- monoclinic Cu-Sn-Au-Bi compound CuSn₄AuBi₄ [C2], +1.6% biaxial strain in the (001) plane: SevenNet-0 (machine-learned potential) elastic strain energy 2.135 meV per atom, average in-plane normal stress (+ tensile, − compressive) 0.749 GPa
- tetragonal Ni-Cu compound Ni₂Cu₃ [I4/mmm], +3% uniaxial strain along [110], other dimensions held: PET-OMAD-S (machine-learned potential) elastic strain energy 6.299 meV per atom, uniaxial stress σ (positive in tension) 6.070 GPa
- orthorhombic NbTi₃Si₂Ge₂ [Pmmm], +1% uniaxial strain along [001]: PET-OMAD-S (machine-learned potential) elastic strain energy 0.721 meV per atom, uniaxial stress σ (positive in tension) 1.481 GPa
- wurtzite CdS [P63mc], -1.6% uniaxial strain along [11-20]: Stillinger-Weber (force field) elastic strain energy 2.130 meV per atom, uniaxial stress σ (positive in tension) -1.728 GPa
- rhombohedral zirconium ruthenium nitride ZrRuN₂ [R-3m], +3% uniaxial strain along [11-20], other dimensions held: SevenNet-0+D3(BJ) (machine-learned potential) elastic strain energy 8.400 meV per atom, uniaxial stress σ (positive in tension) 8.463 GPa
- LaPt3Ga2 [P6/mmm], +3% biaxial strain in the (0001) plane, other dimensions held: MACE-MPA-0 (machine-learned potential) elastic strain energy 27.80 meV per atom, average in-plane normal stress (+ tensile, − compressive) 7.316 GPa
- orthorhombic ordered Ga₀.₅Al₀.₅P₀.₇₅As₀.₂₅ [Amm2], +2.4% uniaxial strain along [010]: DFT-LDA elastic strain energy 4.677 meV per atom, uniaxial stress σ (positive in tension) 3.020 GPa
- trigonal ordered GaTe₀.₂₅Se₀.₅S₀.₂₅ [P3m1], +3% biaxial strain in the (0001) plane, other dimensions held: PET-MAD-S 1.6+D3(BJ) (machine-learned potential) elastic strain energy 15.19 meV per atom, average in-plane normal stress (+ tensile, − compressive) 3.075 GPa
- rhombohedral Ge₂BiSbTe₅ [R3m], -1% biaxial strain in the (0001) plane: rev-vdW-DF2 elastic strain energy 1.679 meV per atom, average in-plane normal stress (+ tensile, − compressive) -0.778 GPa
- epsilon-indium monoselenide, -1.5% biaxial strain in the (0001) plane: PET-OMAD-S+D3(BJ) (machine-learned potential) elastic strain energy 3.185 meV per atom, average in-plane normal stress (+ tensile, − compressive) -1.290 GPa
- Zn5SSe2Te2 [R3m], +2.4% uniaxial strain along [11-20], other dimensions held: PET-MAD-S 1.6 (machine-learned potential) elastic strain energy 4.119 meV per atom, uniaxial stress σ (positive in tension) 2.217 GPa
- fluorite-type CoSi2 [Fm-3m], -3% uniaxial strain along [110]: GFN1-xTB (tight binding) elastic strain energy 3.854 meV per atom, uniaxial stress σ (positive in tension) -2.838 GPa